First-principles data

| Formula | Symmetry | Case | Method | Remark | Substitution energy [eV] |
|---|---|---|---|---|---|
| Sc2In3AlN6 | P2/m | O substituting for N (next to 2 Al, 3 In and 1 Sc), 1 in 12 | hybrid DFT (HSE06) | doubtful: it includes the strain energy of another functional's geometry | -1.7 |